Simulation summary

[hybrid DFT (HSE06)] tetragonal Au6NbPS8 (space group P-4m2, no. 115): computed min. direct gap = 1.367 eV
[DFT (PBEsol)] Y2ScInN4 (space group Pmmm): computed min. direct gap = 0.608 eV
[GW (G0W0@r2SCAN)] monoclinic Ge2I6Sr (space group C2/m, no. 12), +2% biaxial strain in the (001) plane, other dimensions held: computed min. direct gap = 3.562 eV
[HSE06@PBE] S2Sb2Se, 2D sheet, +3% biaxial strain in its plane: computed min. direct gap = 1.660 eV
[DFT (r2SCAN)] triclinic Mg3S5SeZn3 (space group P1, no. 1), +2.4% uniaxial strain along [100], other dimensions held: computed min. direct gap = 3.075 eV
[hybrid DFT (HSE06)] monoclinic Ag5ClSe2 (space group C2/m, no. 12), +0.8% biaxial strain in the (001) plane: computed min. direct gap = 2.287 eV, orientationally averaged effective hole mass (harmonic average) = 0.728 m₀, energy difference ΔE with respect to the unstrained lattice = 0.524 meV/atom, mean in-plane stress σ_∥ (positive = tensile) = 0.544 GPa
[DFT (PBEsol)] cubic lithium antimony hexafluoride (LiSbF6) (space group Fm-3m, no. 225): computed min. direct gap = 4.831 eV
[hybrid DFT (HSE06)] SrMg4O5 (space group C2/m), +4.5% biaxial strain in the (001) plane: computed min. direct gap = 4.975 eV
[DD-r2SCANH] AsAt3 (space group R-3): computed min. direct gap = 2.122 eV
[hybrid DFT (HSE06)] trigonal BiGeNaTe3 (space group P3m1, no. 156), +2% uniaxial strain along [0001], other dimensions held: computed min. direct gap = 1.596 eV, orientationally averaged effective hole mass (harmonic average) = 0.438 m₀, energy difference ΔE with respect to the unstrained lattice = 1.645 meV/atom, uniaxial stress (tension positive) = 0.905 GPa
[hybrid DFT (HSE06)] orthorhombic Be3S3SeSn (space group Pmm2, no. 25): computed min. direct gap = 1.356 eV
[GW (G0W0@r2SCAN)] orthorhombic AgHgIS (space group Pmma, no. 51), +2.4% biaxial strain in the (001) plane, other dimensions held: computed min. direct gap = 2.418 eV